First-principles data

Within transition-state theory on rev-vdW-DF2//r2SCAN+rVV10, the reaction [C6H5N]H* + Hf(NMe2)4 → [C6H5N]Hf(NMe2)3* + HNMe2 (Hf(NMe2)4 = tetrakis(dimethylamido)hafnium) at a full inhibitor layer of aniline (bound by aniline → C6H6N* + H*; 1.7 per nm²) on bare amorphous HfO$_{2}$ surface (at a gas pressure of 10 Pa, in a 1.19 nm² simulation cell) (remark: not checked against measurements; one patch of a glass that a learned potential made; with estimated vibrations) is found to have a log10(net TOF / s⁻¹) at 150 °C, without competing reactions of -13.4, a log10(net TOF / s⁻¹) at 250 °C, without competing reactions of -12.0 and a log10(net TOF / s⁻¹) at 350 °C, without competing reactions of -11.0.
Within transition-state theory on r2SCAN+rVV10, Mo(CO)6 adsorbed on a full inhibitor layer of trichloro(propyl)silane (bound by Si(nPr)Cl3 → SiC3H7Cl2* + Cl*; 1.7 per nm²), less one molecule per cell, on bare TiN(100) (1.78 nm² cell, gas at 10 Pa) (remark: not checked against measurements; its electronic state is in doubt; with estimated vibrations) is found to have a common logarithm of the fraction of sites occupied by the intact molecule at equilibrium at 250 °C, disregarding reactions of -2.1.